Simulation summary

AlN, gallium–vacancy complex (GaAl–VN), spin-1/2 center with charge +2, near-Cs symmetry by DD-PBE0 on HSE06 geometries -> spin population summed over all Al atoms 0.48 electrons, spin population summed over all Ga atoms 0.22 electrons, spin population summed over all N atoms 0.30 electrons
alpha-Al$_{2}$O$_{3}$ [#167], gallium–copper complex (Ga$_\text{Al}$–Cu$_\text{i}$), charge state +3, total spin 1, approximate point group C1 by DD-PBE0 on HSE06 geometries -> spin population summed over all Al atoms -0.01 electrons, spin population summed over all Cu atoms 1.04 electrons, spin population summed over all Ga atoms 0.00 electrons, spin population summed over all O atoms 0.97 electrons